Q: What does HISS give for interstitial H near the interface of HfO2/SiO2 on Si0.75Ge0.25(001) strained to Si (0.3 Å into the amorphous SiO2 from interface 4, the lower (001) face of Si0.75Ge0.25 against SiO2, bonded to 1 O at charge +1, bonded to 1 Si at charge -1) (remark: one site in one model; one charge is only metastable; its rebonding leaves an atom further out short of a bond; its depth differs with its charge; the same calculation in HSE06 missed its lab check)?
A: The E_t − E_v (+1/0), Si0.75Ge0.25 is 1.19 eV.

Q: What does HISS give for an O vacancy with added OH near the interface of SiO2 on Si0.75Ge0.25(001) strained to Si (0.3 Å into the Si0.75Ge0.25 from interface 1) (remark: one site in one model; one charge is only metastable; a lower structure may be missing; the same calculation in HSE06 missed its lab check)?
A: The E_t − E_v (+1/-1), Si0.75Ge0.25 is 1.39 eV.

Task: estimate the DFT-r2SCAN result for C on Si's site with added H near the interface of pseudomorphic Si0.75Ge0.25 on Si(001) (3.4 Å deep in Si0.75Ge0.25, measured from interface 1) (remark: one site in one model; the same calculation in HSE06 missed its lab check).
Answer: E_t − E_v (0/-1), Si0.75Ge0.25 0.52 eV